DFT results

DFT (r2SCAN) gives Tl₂TcCl₆ (Fm-3m) a volume per atom of 26.8 Å³ per atom.